- Ba2Zn4SnSi3 (P4mm): r²SCAN reflectivity (450 nm) 56 %, reflectivity (550 nm) 51 %, reflectivity (633 nm) 50 %, reflectivity (650 nm) 50 %